Computed values

neutral Ge atom interacting with a neutral Pt atom in vacuum, lowest-energy state found, zero impact parameter, as a function of c.m. collision energy by scalar-relativistic r2SCAN (remark: not checked against measurements) -> turning-point distance for a collision energy of 1000 eV 0.674 Å, turning-point distance for a collision energy of 3000 eV 0.4987 Å